Formula	Case	Functional	Remark	Result
(2×1)-reconstructed Si(100) surface with each dimer atom capped by one H	Si atom (in Cl2Si; bonded to 2 Cl, and to 2 Si of the surface) of reacted SiCl2 (inserted into a surface Si-Si bond), coverage 0.85 per nm²	HSE06 ΔSCF on r2SCAN+rVV10 geometries	its lab check passed, but had no case like this; other products may be lower	E<sub>B</sub>(Si 2p3/2) (adsorbate-free surface E<sub>vac</sub> = 0, calibrated to one experimental line) 105.80 eV; Si 2p3/2 BE shift from the substrate signal 1.89 eV
dried amorphous SiO<sub>2</sub> substrate with exposed, strained silicon sites and 1.4 × 10¹⁴ free OH groups per cm²	Si atom (bonded to 3 C and N) of intact adsorbed SiMe3(NMe2), coverage 0.69 per nm²	r2SCAN ΔSCF on r2SCAN+rVV10 geometries	its lab check passed, but had no case like this; one small patch, and a learned potential made the glass; the surface is metastable, as it has a lower form	E<sub>B</sub>(Si 2p3/2) (adsorbate-free surface E<sub>vac</sub> = 0, calibrated to one experimental line) 107.09 eV; Si 2p3/2 BE shift from the substrate signal -1.72 eV; Si 2p3/2 initial-state shift vs. the substrate line -1.28 eV; final-state contribution to the Si 2p3/2 core-level shift relative to the substrate peak -0.44 eV
bare (0001) surface of α-Al<sub>2</sub>O<sub>3</sub>	Si atom (in C4H12NSi; bonded to 2 H and N, and to O of the surface) of reacted SiH3(NEt2) (split into C4H12NSi (on Al and O) and H (on Al)), coverage 0.73 per nm²	HSE06 ΔSCF on r2SCAN+rVV10 geometries	its lab check passed, but had no case like this; other products may be lower	E<sub>B</sub>(Si 2p3/2) (adsorbate-free surface E<sub>vac</sub> = 0, calibrated to one experimental line) 107.02 eV
bare NiSi(010), in the setting Pnma, whose b is the shortest axis	surface Si atom (bonded to 4 Ni and Si, and to Si of the adsorbate; 0.2 Å above the adsorbate-free surface's top heavy atom) beside intact adsorbed SiH2I2, coverage 0.89 per nm²	RPBE ΔSCF on r2SCAN+rVV10 geometries	its lab check passed, but had no case like this; the thin slab distorts; the surface is metastable, as it has a lower form; partly dissociated, with a bond stretched by over 18%; at best metastable, as a reacted form is lower	Si 2p3/2 XPS peak position on a Fermi-referenced binding-energy scale calibrated with one measured line 99.36 eV; Si 2p3/2 BE shift from the substrate signal -0.32 eV
a-Si<sub>3</sub>N<sub>4</sub> with 4.3 NH<sub>2</sub>/nm² and 4.3 NH/nm²	surface Si atom (bonded to 3 N, and to O of the adsorbate; 2.3 Å below the adsorbate-free surface's top heavy atom) beside reacted RuCpEt(CO)2 (inserted into a surface Si-N bond), coverage 0.86 per nm²	PBEsol ΔSCF on r2SCAN+rVV10 geometries	its lab check passed, but had no case like this; one small patch, and a learned potential made the glass; the surface is metastable, as it has a lower form; other products may be lower	E<sub>B</sub>(Si 2p3/2) (adsorbate-free surface E<sub>vac</sub> = 0, calibrated to one experimental line) 105.18 eV; Si 2p3/2 BE shift from the substrate signal 0.07 eV